Simulation summary

1. Cs$_{3}$CrCl$_{5}$ [I4/mcm, tetragonal]: PBE mean atomic volume 37 A^3/atom
2. MnVBr6 [C2]: r2SCAN+U+rVV10 ΔE$_{f}$ -1.0 eV/atom
3. LiNbN$_{2}$ [Pmma, orthorhombic]: r2SCAN mean atomic volume 12 A^3/atom
4. Tc$_{2}$OBr$_{4}$Cl$_{2}$ [C2/m, monoclinic]: r2SCAN+rVV10 mean atomic volume 24 A^3/atom